When the transition state for SiCl(CH3)3 + Si(NH2)4 → Si(CH3)3(NH2) + SiCl(NH2)3 in the gas phase (singlet path, step 2 of 2; second reactant: a molecular model of an amino group; surface modeled: silicon nitride) is calculated with ωB97X-D3(BJ), the unsigned imaginary frequency νi is 107 1/cm and the q_Hirshfeld (first reactant fragment) is -0.05 e.

We ran B2GP-PLYP-D3(BJ)//ωB97X-D3(BJ) on the gas-phase dissociation WOCl4(SMe2) → WOCl4 + Me2S (remark: not checked against measurements) and found that its BDE(0 K) is 0.88 eV.